First-principles data

Q: What does rev-vdW-DF2 give for splitting of CHCCCHCHC* into CCHCHC* and CHC* on the (211) face of iridium with preadsorbed oxygen at 5.5 × 10¹⁴ cm⁻² (1.09 nm² cell) (remark: not checked against measurements)?
A: The reaction energy (each species adsorbed separately) is -0.65 eV.

Q: What does rev-vdW-DF2 give for CH$_{3}$N(CH)CH$_{3}$(ads) → CH$_{3}$N(CH)CH$_{2}$(ads) + H(ads) on the Cu(111) surface (remark: not checked against measurements)?
A: The reaction energy (each species adsorbed separately) is 0.49 eV.

Task: estimate the optB88-vdW//r2SCAN+rVV10 result for the reaction Ru(dmbd)(CO)3 → Ru(dmbd)(CO)2* + CO* (Ru(dmbd)(CO)3 = tricarbonyl(2,3-dimethylbutadiene)ruthenium) on clean (110) surface of molybdenum (1.12 nm² cell) (remark: not checked against measurements).
Answer: reaction energy (from the separated reactants to the adsorbed products, with the surface annealed) -4.84 eV

Task: estimate the HSE06-D3(BJ)//r2SCAN+rVV10 result for the reaction OH* + AcOH → OAc* + H2O (AcOH = acetic acid) on wurtzite-type CoO(0001) surface with a bridging OH coverage of 5.7 nm⁻² (model of the native oxide of Co) (1.40 nm² cell) (remark: not checked against measurements).
Answer: reaction energy (from the separated reactants to the adsorbed products) -1.28 eV, reaction energy (from the separated reactants to the separated products) -0.98 eV and desorption energy of the gaseous product 0.29 eV

Task: estimate the r2SCAN+rVV10 result for the reaction RuO4 → RuO3* + O* at a full inhibitor layer of trichloro(propyl)silane (bound by Si(nPr)Cl3 → SiC3H7Cl* + 2 Cl*; 1.3 per nm²) on bare Ru(0001) (1.57 nm² cell) (remark: not checked against measurements; other bonds change too).
Answer: reaction energy (from the separated reactants to the adsorbed products) -5.88 eV

Q: What does HSE06-D3(BJ)//r2SCAN+rVV10 give for the reaction O-H* + Hf(NMe2)4 → O-Hf(NMe2)3* + HNMe2 (Hf(NMe2)4 = tetrakis(dimethylamido)hafnium) at a full inhibitor layer of trimethoxy(propyl)silane (bound by Si(nPr)(OMe)3 + H* → SiC5H13O2* + CH4O; 2.0 per nm²) on amorphous TiO2 with 4.1 OH per nm² (1.46 nm² cell) (remark: not checked against measurements; one patch of a glass that a learned potential made; other bonds change too)?
A: The reaction energy (from the separated reactants to the adsorbed products) is -1.67 eV and the reaction energy (from the separated reactants to the separated products) is -1.03 eV.

Q: What does RPBE//rev-vdW-DF2 give for the surface reaction AlClF$_{2}$_ads → AlF$_{2}$_ads + Cl_ads on RhAl(110), Al/Rh termination (remark: this method puts whole depositions too far uphill)?
A: The reaction energy (each species adsorbed separately) is -0.04 eV.

Q: What does HSE06-D3(BJ)//r2SCAN+rVV10 give for the reaction O-H* + Hf(NEtMe)4 → O-Hf(NEtMe)3* + HNEtMe (Hf(NEtMe)4 = tetrakis(ethylmethylamido)hafnium) at a full inhibitor layer of aniline (bound by aniline + OH* → C6H6N* + H2O; 4.2 per nm²) on non-crystalline HfO$_{2}$ with 6.7 surface OH groups per square nanometer (1.19 nm² cell) (remark: not checked against measurements; a surface atom is drawn up, over an unknown barrier; one patch of a glass that a learned potential made)?
A: The reaction energy (from the separated reactants to the adsorbed products) is 0.21 eV and the reaction energy (from the separated reactants to the separated products) is 0.53 eV.

Task: estimate the ωB97M-V//r2SCAN+rVV10 result for the reaction Mo(CO)6 → Mo(CO)5* + CO at a full inhibitor layer of 2,2,6,6-tetramethyl-3,5-heptanedione (enol) (bound by Hthd + OH* → C11H19O2* + H2O; 1.4 per nm²), less one molecule per cell, on non-crystalline SiO$_{2}$ with 4.1 surface OH groups per square nanometer (1.45 nm² cell) (remark: not checked against measurements; one patch of a glass that a learned potential made; the slab has a lower form).
Answer: reaction energy (from the separated reactants to the adsorbed products) -0.13 eV and reaction energy (from the separated reactants to the separated products) 0.16 eV

Q: What does RPBE//rev-vdW-DF2 give for the surface step CH$_{2}$CHCHCO* + O* → CHCHCHCO* + OH* on the (111) face of rhodium (remark: not checked against measurements)?
A: The reaction energy (each species adsorbed separately) is 0.46 eV.

Q: What does HSE06-D3(BJ)//r2SCAN+rVV10 give for the reaction Ru(PhEt)(Et-chd·H)* + H2 → RuH(PhEt)(Et-chd·H)* + H* (with that H on an atom that held the fragment) on amorphous Al2O3 with 7.2 OH per nm², carrying the product of O-H* + Ru(PhEt)(Et-chd) → O-Ru(PhEt)(Et-chd·H)* (1.11 nm² cell) (remark: not checked against measurements; a product has no bond to the surface, and might desorb; one patch of a glass that a learned potential made; other bonds change too; the reference surface relaxed to a lower form; the slab has a lower form; the surface rearranged as it relaxed)?
A: The reaction energy (from the separated reactants to the adsorbed products) is -1.34 eV.

Q: What does rev-vdW-DF2 give for the reaction Ni(CH2CHCH2)(Cp)* → Ni(Cp)* + CH2CHCH2* on Al/Ni-terminated NiAl(110) (remark: this method puts whole depositions too far uphill)?
A: The reaction energy (each species adsorbed separately) is -1.36 eV.

Q: What does rev-vdW-DF2 give for SiH$_{3}$I* -> SiH$_{3}$* + I* on PtSi(011) with Si termination, in the b < a < c setting (remark: not checked against measurements)?
A: The reaction energy (each species adsorbed separately) is -1.37 eV.

Task: estimate the RPBE//r2SCAN+rVV10 result for the etch step (*Ge)2(*SiF)SiF + F2(g) → (*Ge)2SiF2 + *SiF2 (F2 breaking the Si-Si dimer bond; Ge in place of two of the site's Si neighbours) on mono-F-terminated Si(100)-(2×1) (one F bonded to each dimer atom) (1.18 nm² cell) (remark: not checked against measurements).
Answer: reaction energy (from the separated reactants to the product) -7.26 eV

Q: What does r2SCAN+rVV10//rev-vdW-DF2 give for the splitting of surface-bound NO into adsorbed nitrogen and oxygen atoms on Si-terminated TaSi$_{2}$(10$\bar{1}$2) (remark: not checked against measurements; the surface itself rearranges)?
A: The reaction energy (each species adsorbed separately) is -3.50 eV.

Q: What does r2SCAN+rVV10 give for the reaction aniline → NHPh* + H* (by N-H scission) on hydroxylated m-ZrO$_{2}$($\bar{1}$11), bridging OH coverage 4.5 nm⁻² (1.33 nm² cell) (remark: not checked against measurements)?
A: The reaction energy (from the separated reactants to the adsorbed products) is -0.79 eV.

Q: What does rev-vdW-DF2 give for splitting of CHCHCH* into C$_{2}$H$_{2}$* + CH* on the mixed nitrogen/titanium-terminated TiN(100) surface (remark: not checked against measurements)?
A: The reaction energy (each species adsorbed separately) is 1.49 eV.

Q: What does rev-vdW-DF2//r2SCAN+rVV10 give for the reaction MoCl5 → MoCl4* + Cl* at a full inhibitor layer of benzaldehyde (bound by benzaldehyde → C7H5O* + ½ H2; 2.0 per nm²), less one molecule per cell, on clean (110) surface of tungsten (1.48 nm² cell) (remark: not checked against measurements)?
A: The reaction energy (from the separated reactants to the adsorbed products) is -6.14 eV.

Q: What does rev-vdW-DF2 give for the surface reaction SiF$_{3}$_ads → SiF$_{2}$_ads + F_ads on CoSi(100), Co/Si termination (remark: not checked against measurements)?
A: The reaction energy (each species adsorbed separately) is 0.52 eV.

Task: estimate the RPBE//rev-vdW-DF2 result for SiH$_{3}$CH$_{2}$CHCH$_{2}$* -> SiH$_{2}$CH$_{2}$CHCH$_{2}$* + H* on IrSi(011) with Si termination, in the b < a < c setting (remark: not checked against measurements; a pose with a barely broken bond is lower).
Answer: reaction energy (each species adsorbed separately) -1.20 eV

Q: What does rev-vdW-DF2//r2SCAN+rVV10 give for the reaction Ru(tmm)(CO)3 → Ru(tmm)(CO)2* + CO (Ru(tmm)(CO)3 = tricarbonyl(trimethylenemethane)ruthenium) at a full inhibitor layer of 3-hexyne (bound by hexyne + H* → C6H11*; 2.8 per nm²) on Cu2O(100) with 5.6 bridging OH per nm² (a model of copper's native oxide) (1.43 nm² cell) (remark: not checked against measurements)?
A: The reaction energy (from the separated reactants to the adsorbed products) is 2.47 eV.

Task: estimate the HSE06-D3(BJ)//r2SCAN+rVV10 result for the reaction N-H* + IiPr → N* and (IiPr·H)* (IiPr = 1,3-diisopropylimidazol-2-ylidene) on amorphous Si3N4 with 4.3 NH2 and 4.3 NH per nm² (2.33 nm² cell) (remark: not checked against measurements; its edge-sharing tetrahedra may be unusually reactive; one patch of a glass that a learned potential made; the slab has a lower form).
Answer: reaction energy (from the separated reactants to the adsorbed products) -0.86 eV

Task: estimate the optB88-vdW//rev-vdW-DF2 result for the CH$_{3}$Cl* → CH$_{3}$* + Cl* step on the Si-terminated RhSi(011) slab (MnP prototype, axes b < a < c) (remark: not checked against measurements).
Answer: reaction energy (each species adsorbed separately) -2.00 eV

Task: estimate the optB88-vdW//rev-vdW-DF2 result for the reaction Co(tmeda)(C2H4)Cl* → Co(tmeda)Cl* + C2H4* on Al/Co-terminated CoAl(110) (tmeda: tetramethylethylenediamine) (remark: this method puts whole depositions too far uphill; a pose with a barely broken bond is lower).
Answer: reaction energy (each species adsorbed separately) -0.56 eV